When the band of the Si-O stretch of O bonded to Si and Zn (mixed with the Zn-O stretch of O bonded to Si and Zn; one mode per cell) at the reacting site before the step Zn-O-H* + HfCl4 → Zn-O-HfCl3* + HCl (earlier: ZnMe2 binds at O-H and loses Me as CH4, then H2O replaces the grafted group's Me with OH, releasing CH4) on (101) surface of α-cristobalite SiO$_{2}$ with 4.9 Q³ silanols/nm² (slab model with a cell area of 1.6 nm²) is calculated with GGA-PBEsol (remark: not checked against measurements; rough, from few k-points), the IR intensity per cell summed over both in-plane directions is 150 km/mol.
When the band of the scissor of NH2 bonded to Si (6 modes per cell) at the reacting site before the step N-H* + HfCl4 → N-HfCl3* + HCl on β-phase Si$_{3}$N$_{4}$ (10-10) surface with areal densities of 4.5 NH$_{2}$/nm² and 4.5 NH/nm² (slab model with a cell area of 1.3 nm²) is calculated with rev-vdW-DF2 (remark: not checked against measurements), the per-cell infrared absorption intensity for light polarized normal to the surface is 110 km/mol.
When the band of the bend of SiH bonded to three Si (6 modes per cell) at the reacting site before the step Si-H* + Hf(NEt2)4 → Si-Hf(NEt2)3* + HNEt2 on dimerized Si(100) slab (2×1 reconstruction, one terminal H per dimer atom) (slab model with a cell area of 1.2 nm²) is calculated with GGA-PBEsol (remark: not checked against measurements; rough, from few k-points), the IR intensity per cell summed over both in-plane directions is 1700 km/mol.